Calculated properties

gas-phase ligand exchange between SiH2(CH2CH3)(N(CH3)2) and Zn(C2H5)2 to give SiH(CH2CH3)2(N(CH3)2) and ZnH(C2H5)
functional: transition-state theory with Eckart tunneling on PBE0-D3(BJ)//ωB97X-D3(BJ)
remark: not checked against measurements
log10 of the high-pressure-limit rate constant (cm³ molecule⁻¹ s⁻¹) at 100 °C: -27.4
log10 of the high-pressure-limit rate constant (cm³ molecule⁻¹ s⁻¹) at 200 °C: -25.2
log10 of the high-pressure-limit rate constant (cm³ molecule⁻¹ s⁻¹) at 300 °C: -23.7
log10 of the high-pressure-limit rate constant (cm³ molecule⁻¹ s⁻¹) at 400 °C: -22.6

reaction of InCl3 with CH3SH to form In(CH3S)Cl2 and HCl in the gas phase
functional: transition-state theory with Eckart tunneling on ωB97M-V//ωB97X-D3(BJ)
remark: this method missed its lab check on rates
log10 of the high-pressure-limit rate constant (cm³ molecule⁻¹ s⁻¹) at 100 °C: -14.1
log10 of the high-pressure-limit rate constant (cm³ molecule⁻¹ s⁻¹) at 200 °C: -14.1
log10 of the high-pressure-limit rate constant (cm³ molecule⁻¹ s⁻¹) at 300 °C: -14.1
log10 of the high-pressure-limit rate constant (cm³ molecule⁻¹ s⁻¹) at 400 °C: -14.1

reaction of WO(NH2)2F2 with NH3 to form WO(NH2)3F and HF in the gas phase
functional: transition-state theory with Eckart tunneling on ωB97M-V//ωB97X-D3(BJ)
remark: this method missed its lab check on rates
log10 of the high-pressure-limit rate constant (cm³ molecule⁻¹ s⁻¹) at 100 °C: -19.4
log10 of the high-pressure-limit rate constant (cm³ molecule⁻¹ s⁻¹) at 200 °C: -18.2
log10 of the high-pressure-limit rate constant (cm³ molecule⁻¹ s⁻¹) at 300 °C: -17.3
log10 of the high-pressure-limit rate constant (cm³ molecule⁻¹ s⁻¹) at 400 °C: -16.7

the gas-phase protolysis ReF6 + H2O2 → Re(OOH)F5 + HF
functional: transition-state theory with Eckart tunneling on r2SCAN-D4//ωB97X-D3(BJ)
remark: the same calculation in ωB97M-V missed its lab check on rates; strong spin-orbit coupling is left out
log10 of the high-pressure-limit rate constant (cm³ molecule⁻¹ s⁻¹) at 100 °C: -20.0
log10 of the high-pressure-limit rate constant (cm³ molecule⁻¹ s⁻¹) at 200 °C: -18.8
log10 of the high-pressure-limit rate constant (cm³ molecule⁻¹ s⁻¹) at 300 °C: -17.9
log10 of the high-pressure-limit rate constant (cm³ molecule⁻¹ s⁻¹) at 400 °C: -17.3

gas-phase ligand-exchange reaction WH2Br3 + AlH3 → WH3Br2 + AlH2Br
functional: transition-state theory with Eckart tunneling on ωB97M-V//ωB97X-D3(BJ)
remark: not checked against measurements; in ωB97M-V at 300 °C it's limited by collisions, so only an upper bound; overstated, as the saddle lies below the reactants; the pair may be trapped as a complex; strong spin-orbit coupling is left out
log10 of the high-pressure-limit rate constant (cm³ molecule⁻¹ s⁻¹) at 100 °C: -9.4
log10 of the high-pressure-limit rate constant (cm³ molecule⁻¹ s⁻¹) at 200 °C: -9.3
log10 of the high-pressure-limit rate constant (cm³ molecule⁻¹ s⁻¹) at 300 °C: -9.3
log10 of the high-pressure-limit rate constant (cm³ molecule⁻¹ s⁻¹) at 400 °C: -9.3

gas-phase ligand-exchange reaction Ta(CH3O)5 + AlCl3 → Ta(CH3O)4Cl + Al(CH3O)Cl2
functional: transition-state theory with Eckart tunneling on r2SCAN-D4//ωB97X-D3(BJ)
remark: not checked against measurements; in ωB97M-V at 300 °C it's limited by collisions, so only an upper bound; overstated, as the saddle lies below the reactants; the pair may be trapped as a complex
log10 of the high-pressure-limit rate constant (cm³ molecule⁻¹ s⁻¹) at 100 °C: -9.6
log10 of the high-pressure-limit rate constant (cm³ molecule⁻¹ s⁻¹) at 200 °C: -9.6
log10 of the high-pressure-limit rate constant (cm³ molecule⁻¹ s⁻¹) at 300 °C: -9.6
log10 of the high-pressure-limit rate constant (cm³ molecule⁻¹ s⁻¹) at 400 °C: -9.5

gas-phase ligand-exchange reaction GeH(CH2CH3)3 + Zn(C2H5)2 → Ge(CH2CH3)4 + ZnH(C2H5)
functional: transition-state theory with Eckart tunneling on ωB97M-V//ωB97X-D3(BJ)
remark: not checked against measurements
log10 of the high-pressure-limit rate constant (cm³ molecule⁻¹ s⁻¹) at 100 °C: -35.9
log10 of the high-pressure-limit rate constant (cm³ molecule⁻¹ s⁻¹) at 200 °C: -31.8
log10 of the high-pressure-limit rate constant (cm³ molecule⁻¹ s⁻¹) at 300 °C: -29.0
log10 of the high-pressure-limit rate constant (cm³ molecule⁻¹ s⁻¹) at 400 °C: -27.1

the gas-phase ligand exchange Ir(cod)Cp + Al(CH3)3 → Ir(CH3)(cod) + Al(CH3)2Cp, cod: 1,5-cyclooctadiene
functional: transition-state theory with Eckart tunneling on r2SCAN-D4//ωB97X-D3(BJ)
remark: not checked against measurements; in ωB97M-V at 300 °C it's limited by the products' separation, so only an upper bound; part of the path wasn't followed, so the barrier may be higher
log10 of the high-pressure-limit rate constant (cm³ molecule⁻¹ s⁻¹) at 100 °C: -30.6
log10 of the high-pressure-limit rate constant (cm³ molecule⁻¹ s⁻¹) at 200 °C: -25.9
log10 of the high-pressure-limit rate constant (cm³ molecule⁻¹ s⁻¹) at 300 °C: -22.8
log10 of the high-pressure-limit rate constant (cm³ molecule⁻¹ s⁻¹) at 400 °C: -20.6

gas-phase ligand-exchange reaction ZrH2Cl2 + SiH4 → ZrH3Cl + SiH3Cl
functional: transition-state theory with Eckart tunneling on ωB97M-V//ωB97X-D3(BJ)
remark: not checked against measurements
log10 of the high-pressure-limit rate constant (cm³ molecule⁻¹ s⁻¹) at 100 °C: -28.4
log10 of the high-pressure-limit rate constant (cm³ molecule⁻¹ s⁻¹) at 200 °C: -25.2
log10 of the high-pressure-limit rate constant (cm³ molecule⁻¹ s⁻¹) at 300 °C: -23.2
log10 of the high-pressure-limit rate constant (cm³ molecule⁻¹ s⁻¹) at 400 °C: -21.7

vapor-phase protonolysis CpRh(η⁴-C4H6) + PH3 → Rh(CH2CHCHCH2)(PH2) + CpH
functional: transition-state theory with Eckart tunneling on PW6B95-D3(BJ)//ωB97X-D3(BJ)
remark: the same calculation in ωB97M-V missed its lab check on rates
log10 of the high-pressure-limit rate constant (cm³ molecule⁻¹ s⁻¹) at 100 °C: -32.0
log10 of the high-pressure-limit rate constant (cm³ molecule⁻¹ s⁻¹) at 200 °C: -28.0
log10 of the high-pressure-limit rate constant (cm³ molecule⁻¹ s⁻¹) at 300 °C: -25.4
log10 of the high-pressure-limit rate constant (cm³ molecule⁻¹ s⁻¹) at 400 °C: -23.6

Ir(Me-amd)(CO)2 + HCl → IrCl(CO)2 + HMe-amd (gas phase), HMe-amd: N,N'-dimethylacetamidine, Me-amd: N,N'-dimethylacetamidinate
functional: transition-state theory with Eckart tunneling on r2SCAN-D4//ωB97X-D3(BJ)
remark: the same calculation in ωB97M-V missed its lab check on rates; overstated, as the saddle lies below the reactants; the pair may be trapped as a complex
log10 of the high-pressure-limit rate constant (cm³ molecule⁻¹ s⁻¹) at 100 °C: -15.8
log10 of the high-pressure-limit rate constant (cm³ molecule⁻¹ s⁻¹) at 200 °C: -14.1
log10 of the high-pressure-limit rate constant (cm³ molecule⁻¹ s⁻¹) at 300 °C: -13.9
log10 of the high-pressure-limit rate constant (cm³ molecule⁻¹ s⁻¹) at 400 °C: -13.8

the gas-phase ligand exchange Ni(Me-amd)2 + AlH3 → NiH(Me-amd) + AlH2(Me-amd), Me-amd: N,N'-dimethylacetamidinate
functional: transition-state theory with Eckart tunneling on PBE0-D3(BJ)//ωB97X-D3(BJ)
remark: not checked against measurements; in ωB97M-V at 300 °C it's limited by collisions, so only an upper bound; needs a change of spin, so may be far slower; overstated, as the saddle lies below the reactants; the pair may be trapped as a complex
log₁₀ k∞ at 100 °C (triplet PES, k∞ in cm³ molec⁻¹ s⁻¹): -9.4
log₁₀ k∞ at 200 °C (triplet PES, k∞ in cm³ molec⁻¹ s⁻¹): -9.3
log₁₀ k∞ at 300 °C (triplet PES, k∞ in cm³ molec⁻¹ s⁻¹): -9.3
log₁₀ k∞ at 400 °C (triplet PES, k∞ in cm³ molec⁻¹ s⁻¹): -9.2